RhCl(CO)2 adsorbed on Rh(111) already carrying 9.9 Si adatoms per square nanometre, 1.01 nm² cell by rev-vdW-DF2 (remark: a pose with a barely broken bond is lower; an adsorbed state may be short-lived; it may split as it lands) -> longest rhodium-carbon bond length in the adsorbate 2.00 Å, longest carbon-oxygen bond length in the adsorbate 1.39 Å, Rh–Cl bond length in the adsorbate 2.73 Å